Computed values

According to r2SCAN-L, monoclinic YBiO4 [P2/c] (element: O) has an average σ_iso(¹⁷O) of -226 ppm and a range of ¹⁷O NMR shieldings across sites of 43 ppm.